{"compound": "CH3NC(CH3)(O)NCH3(ads) → CH3NC(CH3)O(ads) + CH3N(ads) on Ru(10-11)", "method": "RPBE//rev-vdW-DF2", "activation energy (E_a) relative to the adsorbed reactant state [eV]": 0.46}